## Ba₈Sr₇CdTi₁₆O₄₈ [I4mm, tetragonal]
r2SCANh results
formation energy: -3.4 eV per atom